Simulation summary

[r2SCAN] La5Pd2Au5 (space group C2/m): permittivity at 633 nm (ε1) = -6.0, permittivity at 633 nm (ε2) = 11
[HSE06] herbertsmithite (Cu3Zn(OH)6Cl2): computed least direct gap = 3.92 eV
[r2SCAN] tetragonal Ba2Cu3AgAs4 (space group P-4m2, No. 115): unscreened plasma energy of free electrons = 4.13 eV, least unscreened plasma energy over polarisations = 2.20 eV, lowest plasmon = 12.66 eV, sunlight absorbed by an opaque piece = 51 %, daylight through a 10 nm film = 53 %, width of hyperbolic range = 0.00 eV
[r2SCAN] orthorhombic TaCoRuCu (space group Pmmm, No. 47): elastic constant (C11) = 281 GPa, elastic constant (C12) = 216 GPa, elastic constant (C13) = 175 GPa, elastic constant (C22) = 350 GPa, elastic constant (C23) = 157 GPa, elastic constant (C33) = 323 GPa
[r2SCAN+rVV10 shifted to the HSE06 gap] K3LiNp2Te6 (space group C2/m): computed onset above band gap = 0.06 eV, onset of direct absorption at 10 per μm = 2.07 eV, direct absorption at 589 nm = 11 per μm, efficiency of an ideal solar cell 0.5 μm thick by direct absorption = 27.6 %
[r2SCAN+rVV10] monoclinic Tl2UO2S2 (space group C2/m, No. 12): mean Bader basin volume (Tl) = 28.5 Å³, mean Bader basin volume (U) = 16.4 Å³, mean Bader basin volume (O) = 14.9 Å³, mean Bader basin volume (S) = 28.9 Å³
[r2SCAN] Sr2Al3Ge (space group R-3m): nearest neighbours (Al–Al) = 2.84 Å, nearest neighbours (Al–Ge) = 2.96 Å, nearest neighbours (Sr–Ge) = 3.33 Å
[r2SCAN] Ba3Ga3N5 (space group C2/c): computed least direct gap = 1.98 eV
[r2SCAN] rhombohedral MnPd6Au12 (space group R-3, No. 148): net moment = 0.00 μB/atom
[r2SCAN] tetragonal Co2WGa (space group P4/mmm, No. 123): nearest neighbours (Co–Ga) = 2.49 Å, nearest neighbours (Co–W) = 2.62 Å
[r2SCAN+rVV10 shifted to the HSE06 gap] orthorhombic CsAu2AsSe4 (space group I222, No. 23): computed onset above band gap = 0.49 eV, onset of direct absorption at 10 per μm = 2.37 eV, direct absorption at 589 nm = 4.4 per μm, efficiency of an ideal solar cell 0.5 μm thick by direct absorption = 19.3 %
[r2SCAN] hexagonal Ca3Ga2Al3 (space group P6_3/mmc, No. 194): computed band gap = 0.00 eV
[r2SCAN] hexagonal LaPt2In3 (space group P6/mmm, No. 191): width of hyperbolic range = 0.00 eV, mean interband ε2 from 800 to 2500 nm = 17
[r2SCAN] tetragonal La3AgIn12 (space group P4/mmm, No. 123): field gradient Vzz (Ag) = -0.18 ×10²¹ V/m², field gradient's asymmetry (Ag) = 0.00
[r2SCAN] orthorhombic CaPd6In6 (space group Immm, No. 71): states at the Fermi level per eV per atom of its element (Ca 3d) = 0.43, states at the Fermi level per eV per atom of its element (Pd 4d) = 0.45, states at the Fermi level per eV per atom of its element (In 5s) = 0.073, states at the Fermi level per eV per atom of its element (In 5p) = 0.61
[r2SCAN] tetragonal Li2TlGaO4 (space group I-42m, No. 121): energy above hull = 23 meV/atom, cohesive energy = 4.15 eV/atom, density = 6.15 g/cm³, formation energy with spin-orbit coupling = -1.717 eV/atom